{"compound": "Mg4MnTe4S", "space_group": "No. 82", "method": "r²SCAN+rVV10", "m_e* [m0]": 1.30}
{"compound": "V2Ni6Pt", "space_group": "No. 12", "method": "r²SCAN", "formation energy [eV per atom]": -0.23}